DFT results

Compound	Symmetry	Case	Functional	Remark	Volume [Å³ per atom]
Co8P8Te5Se3	P1	-1% biaxial strain in the (001) plane	r2SCAN	doubtful: the cell isn't fully relaxed	15.8
ordered Ta0.5Nb0.5Co2	P-6m2	-	r2SCAN	-	13.0